{"compound": "low-density amorphous InGaZnO₄ (5.53 g/cm³)", "system": "O atom (bonded to 1 In, 1 Ga and 1 Zn at 1.83 to 2.09 Å), melt-quench model no. 1, without defects", "method": "HSE06 on r2SCAN geometries", "remark": "such values missed their lab check; a learned potential made the glass", "quadrupole coupling C_Q of ¹⁷O [MHz]": 4.42}